Calculated properties

Crystal & Case & Theory & ²⁷Al nuclear quadrupole coupling constant (NQCC) [MHz] & Local spin population from Voronoi analysis [electrons] \\
\hline
AlN (aluminum nitride) & Ga$_{Al}$-Va$_{N}$ pair, charge 0, spin 1/2, about C1 symmetry, nucleus: Al with 3 N at 1.88 to 1.91 Å, 3.09 Å from the atom with the most spin & DD-PBE0 on HSE06 geometries & 9.16 & 0.123 \\